Crystal, Case, Functional, Remark, XPS chemical shift of In 3d5/2 from the substrate component [eV]
bare bixbyite In2O3(111), "surface In atom (bonded to 4 O, and to Cl of the adsorbate; 0.8 Å below the adsorbate-free surface's top heavy atom) beside reacted TiCl4 (split into Cl3Ti (on In and O) and Cl (on In)), coverage 0.56 per nm²", HSE06 ΔSCF on r²SCAN+rVV10 geometries, "its lab check passed, but had no case like this; other products may be lower", 0.24